DFT results

a shorted capacitor of wurtzite Al0.75Sc0.25N (0001) between Co(0001) electrodes (8 cation planes thick, ordered alloy with zigzag chains of the rarer cation, hcp Co strained to fit the film, abrupt single-domain model) was studied in r²SCAN+rVV10 (remark: not checked against measurements), where its average out-of-plane polar cation–anion displacement in the bulk equals 0.55 Å. a TiN(001)/P4mm-PbTiO3(001)/TiN(001) capacitor under short-circuit boundary conditions (16 cation planes thick, ending in TiO2 below and PbO above, rock-salt TiN strained to fit the film, abrupt single-domain model, polarized toward the top interface) was studied in r²SCAN+rVV10 (remark: not checked against measurements), where its average out-of-plane polar cation–anion displacement in the bulk equals 0.41 Å. a shorted capacitor of wurtzite Al0.67Sc0.33N (0001) between NbO2-ended SrNbO3(001) electrodes (8 cation planes thick, ordered alloy with zigzag chains of the rarer cation, cubic perovskite SrNbO3 strained to fit the film, abrupt single-domain model, polarity named as it started) was studied in r²SCAN+rVV10 (remark: not checked against measurements), where its average out-of-plane polar cation–anion displacement in the bulk equals 0.50 Å. Within r²SCAN+rVV10, a zero-bias MIM junction of FE Hf0.5Zr0.5O2(111) (Pca2_1) with Ti(0001) on both sides (6 cation planes thick, ordered alloy, hcp Ti strained to fit the film, abrupt single-domain model, polarization counted from cubic fluorite) (remark: not checked against measurements) is found to have an average out-of-plane polar cation–anion displacement in the bulk of 0.17 Å.